free film of polar orthorhombic (Pmn21) HfO2, with water at a chemical potential of -1.5 eV from a free molecule's energy at 0 K, from bulk and surface energies alone by PBEsol on r2SCAN+rVV10 geometries (remark: the same calculation in r2SCAN+rVV10 missed its lab check; rough under about 2 nm) => thickness below which it is more stable than the monoclinic (P21/c) phase (at that phase's density) 0.85 nm